{"formula": "Zr4Ge2CN", "sg": "P-3m1", "xc": "DFT-PBEsol", "phonon-limited resistivity at 300 K [μΩ cm]": 24}
{"formula": "hafnium zirconium oxide (HfZr3O)", "sg": "Pm-3m", "xc": "DFT-PBEsol", "phonon-limited resistivity at 300 K [μΩ cm]": 20}
{"formula": "ScGa3Al2", "sg": "P-3m1", "xc": "DFT-PBEsol", "phonon-limited resistivity at 300 K [μΩ cm]": 21}
{"formula": "yttrium zirconium carbide (YZrC2)", "sg": "P4/mmm", "xc": "DFT-PBEsol", "remark": "doubtful", "phonon-limited resistivity at 300 K [μΩ cm]": 12}
{"formula": "intermetallic TaV3Mo4", "sg": "Pmmm", "xc": "DFT-PBEsol", "phonon-limited resistivity at 300 K [μΩ cm]": 6}
{"formula": "scandium sulfide (Sc2S)", "sg": "P63/mmc", "xc": "DFT-r2SCAN", "phonon-limited resistivity at 300 K [μΩ cm]": 71}
{"formula": "Ta2Pd", "sg": "Fmmm", "xc": "DFT-r2SCAN", "phonon-limited resistivity at 300 K [μΩ cm]": 20}
{"formula": "intermetallic YAu", "sg": "Cmcm", "xc": "DFT-PBEsol", "phonon-limited resistivity at 300 K [μΩ cm]": 27}
{"formula": "Rh2Ni2AsP", "sg": "P4mm", "xc": "DFT-PBEsol", "phonon-limited resistivity at 300 K [μΩ cm]": 15}
{"formula": "intermetallic BaSr2Mg", "sg": "P4/mmm", "case": "at the lattice parameters of BaSr2Zn", "xc": "DFT-PBEsol", "phonon-limited resistivity at 300 K [μΩ cm]": 57}
{"formula": "nickel germanide (NiGe2)", "sg": "Pnnm", "xc": "DFT-r2SCAN", "phonon-limited resistivity at 300 K [μΩ cm]": 16}
{"formula": "intermetallic AgCuAl2", "sg": "Cmme", "case": "at the lattice parameters of IrCuAl2", "xc": "DFT-PBEsol", "phonon-limited resistivity at 300 K [μΩ cm]": 11}
{"formula": "intermetallic PtNi2Al3", "sg": "P4/mmm", "xc": "DFT-PBEsol", "phonon-limited resistivity at 300 K [μΩ cm]": 11}
{"formula": "BaIr2As2", "sg": "I4/mmm", "xc": "DFT-PBEsol", "phonon-limited resistivity at 300 K [μΩ cm]": 49}
{"formula": "intermetallic RuZn2Ga", "sg": "P63/mmc", "xc": "DFT-PBEsol", "phonon-limited resistivity at 300 K [μΩ cm]": 31}
{"formula": "lanthanum zinc nitride (La3ZnN)", "sg": "P4/mmm", "xc": "DFT-PBEsol", "phonon-limited resistivity at 300 K [μΩ cm]": 38}
{"formula": "intermetallic NbTa4Mo", "sg": "P3m1", "xc": "DFT-r2SCAN", "phonon-limited resistivity at 300 K [μΩ cm]": 20}
{"formula": "intermetallic HfZnNiAl", "sg": "F-43m", "xc": "DFT-r2SCAN", "remark": "doubtful: two programs disagree under PBEsol", "phonon-limited resistivity at 300 K [μΩ cm]": 27}
{"formula": "intermetallic VTa2W3", "sg": "P4/mmm", "case": "at the lattice parameters of TiTa2W3", "xc": "DFT-r2SCAN", "phonon-limited resistivity at 300 K [μΩ cm]": 10}
{"formula": "intermetallic HfMgAl2", "sg": "P4/mmm", "xc": "DFT-PBEsol", "phonon-limited resistivity at 300 K [μΩ cm]": 7}
{"formula": "intermetallic Ag3Ga", "sg": "Pm-3m", "xc": "DFT-PBEsol", "phonon-limited resistivity at 300 K [μΩ cm]": 8}
{"formula": "MnP-type NiSi", "sg": "Pnma", "case": "uniaxial [010] strain of +1.5%", "xc": "DFT-r2SCAN", "phonon-limited resistivity at 300 K [μΩ cm]": 9, "measured": "unstrained NiSi (Pnma): resistivity = 10.5 μΩ cm (298 K)"}
{"formula": "PtPd3Ge2Si2", "sg": "Amm2", "case": "on the lattice of PtNi3Ge2Si2", "xc": "DFT-PBEsol", "phonon-limited resistivity at 300 K [μΩ cm]": 10}
{"formula": "intermetallic CaYRh2", "sg": "Fm-3m", "case": "at the lattice parameters of CaYPt2", "xc": "DFT-PBEsol", "phonon-limited resistivity at 300 K [μΩ cm]": 4}
{"formula": "ZrTiC2", "sg": "Pmmn", "xc": "DFT-PBEsol", "phonon-limited resistivity at 300 K [μΩ cm]": 18}
{"formula": "La2NiSi3", "sg": "Pmm2", "case": "on the lattice of Sr2NiSi3", "xc": "DFT-PBEsol", "phonon-limited resistivity at 300 K [μΩ cm]": 58}
{"formula": "Ti3Pt", "sg": "Pm-3n", "xc": "DFT-PBEsol", "phonon-limited resistivity at 300 K [μΩ cm]": 68}
{"formula": "Ti2BP", "sg": "P63/mmc", "xc": "DFT-r2SCAN", "phonon-limited resistivity at 300 K [μΩ cm]": 17}
{"formula": "Nb2GaC MAX phase", "sg": "P63/mmc", "xc": "DFT-r2SCAN", "phonon-limited resistivity at 300 K [μΩ cm]": 24}
{"formula": "HfTiCN", "sg": "Pmn21", "xc": "DFT-r2SCAN", "phonon-limited resistivity at 300 K [μΩ cm]": 27}
{"formula": "Ru4Al3Sn", "sg": "Pmmm", "case": "on the lattice of Ru4Al3Ge", "xc": "DFT-r2SCAN", "phonon-limited resistivity at 300 K [μΩ cm]": 9}
{"formula": "Zr3CN", "sg": "R32", "xc": "DFT-PBEsol", "phonon-limited resistivity at 300 K [μΩ cm]": 87}